Computed values

BeOsSn (#107) | N12 | shear modulus (Hill average): 115.0 GPa | Young's modulus (Hill average): 284.6 GPa | elastic constant C11: 342.5 GPa | elastic constant C12: 115.3 GPa | elastic constant C13: 115.0 GPa | elastic constant C33: 262.0 GPa
NbRhNi (#194) | PET-OMat-S (machine-learned potential) | shear modulus (Hill average): 57.67 GPa | Young's modulus (Hill average): 159.1 GPa | elastic constant C11: 317.0 GPa | elastic constant C12: 234.6 GPa | elastic constant C13: 118.9 GPa | elastic constant C33: 397.3 GPa
BaZnCuSi (R3m) | PET-MAD-S 1.6 (machine-learned potential) | shear modulus (Hill average): 37.03 GPa | Young's modulus (Hill average): 91.77 GPa | elastic constant C11: 129.9 GPa | elastic constant C12: 43.56 GPa | elastic constant C13: 21.69 GPa | elastic constant C33: 102.3 GPa
BiSb7 (R3m) | r²SCAN | shear modulus (Hill average): 21.10 GPa | Young's modulus (Hill average): 52.11 GPa | highest zone-centre vibration of the computed cell: 158.9 cm⁻¹ | energy of mixing from Bi and Sb in the R-3m structure: 0.714 meV/atom | Poisson's ratio (Hill average): 0.235 | longitudinal speed of sound in a polycrystal: 2.999 km/s
BaPtZnAl2 (#107) | SevenNet-l3i5 (machine-learned potential) | shear modulus (Hill average): 21.24 GPa | Young's modulus (Hill average): 57.15 GPa | elastic constant C11: 90.12 GPa | elastic constant C12: 32.63 GPa | elastic constant C13: 54.01 GPa | elastic constant C33: 102.8 GPa
Li2Cu3Ni3 (#69) | PET-OMat-S (machine-learned potential) | shear modulus (Hill average): 46.75 GPa | Young's modulus (Hill average): 123.8 GPa | highest zone-centre vibration of the computed cell: 444.2 cm⁻¹ | Poisson's ratio (Hill average): 0.324 | longitudinal speed of sound in a polycrystal: 5.050 km/s | transverse speed of sound in a polycrystal: 2.578 km/s
Nb3CoAl3Ge2 (P-62m) | MACE-MPA-0 (machine-learned potential) | shear modulus (Hill average): 64.86 GPa | Young's modulus (Hill average): 175.3 GPa | elastic constant C11: 256.6 GPa | elastic constant C12: 179.6 GPa | elastic constant C13: 150.1 GPa | elastic constant C33: 299.6 GPa
Pd2CuAl3 (#123) | PET-OMat-S (machine-learned potential) | shear modulus (Hill average): 45.60 GPa | Young's modulus (Hill average): 123.1 GPa | elastic constant C11: 158.8 GPa | elastic constant C12: 127.6 GPa | elastic constant C13: 116.8 GPa | elastic constant C33: 185.7 GPa
In4AlAs5 (#160) | PET-OMAD-S (machine-learned potential) | shear modulus (Hill average): 26.04 GPa | Young's modulus (Hill average): 67.47 GPa | elastic constant C11: 95.21 GPa | elastic constant C12: 36.78 GPa | elastic constant C13: 31.74 GPa | elastic constant C33: 103.2 GPa
AgSbSe (#62) | PBEsol | shear modulus (Hill average): 10.99 GPa | Young's modulus (Hill average): 30.53 GPa | Poisson's ratio (Hill average): 0.389 | longitudinal speed of sound in a polycrystal: 3.178 km/s | transverse speed of sound in a polycrystal: 1.353 km/s | elastic Debye temperature: 149.1 K
LuTaS4 (#15) | SevenNet-0 (machine-learned potential) | shear modulus (Hill average): 20.64 GPa | Young's modulus (Hill average): 55.14 GPa | Poisson's ratio (Hill average): 0.336 | longitudinal speed of sound in a polycrystal: 3.639 km/s | transverse speed of sound in a polycrystal: 1.810 km/s | elastic Debye temperature: 218.2 K
Ti6Ge2Si (P-62m) | MACE-MPA-0 (machine-learned potential) | shear modulus (Hill average): 80.23 GPa | Young's modulus (Hill average): 204.6 GPa | elastic constant C11: 265.2 GPa | elastic constant C12: 110.3 GPa | elastic constant C13: 112.3 GPa | elastic constant C33: 184.6 GPa
CuAlSiSe4 (#82) | PET-MAD-S 1.6 (machine-learned potential) | shear modulus (Hill average): 25.94 GPa | Young's modulus (Hill average): 65.19 GPa | elastic constant C11: 66.94 GPa | elastic constant C12: 23.83 GPa | elastic constant C13: 38.78 GPa | elastic constant C33: 68.60 GPa
zirconium(IV) telluride (ZrTe2) (#11) | PET-OMAD-S (machine-learned potential) | shear modulus (Hill average): 26.87 GPa | Young's modulus (Hill average): 69.72 GPa | Poisson's ratio (Hill average): 0.297 | longitudinal speed of sound in a polycrystal: 3.661 km/s | transverse speed of sound in a polycrystal: 1.966 km/s | elastic Debye temperature: 216.3 K
YV2Ge2 (#139) | PET-OMat-S (machine-learned potential) | shear modulus (Hill average): 51.50 GPa | Young's modulus (Hill average): 134.9 GPa | elastic constant C11: 141.2 GPa | elastic constant C12: 113.2 GPa | elastic constant C13: 84.39 GPa | elastic constant C33: 229.4 GPa
Mg4InSn (P4/mmm) | PET-MAD-S 1.6 (machine-learned potential) | shear modulus (Hill average): 28.01 GPa | Young's modulus (Hill average): 68.28 GPa | elastic constant C11: 77.98 GPa | elastic constant C12: 18.30 GPa | elastic constant C13: 25.75 GPa | elastic constant C33: 68.85 GPa